crystal, space group, system, method, work function Φ [eV]
Sc3ZnGa2, Cmcm, (010) surface, r²SCAN, 3.03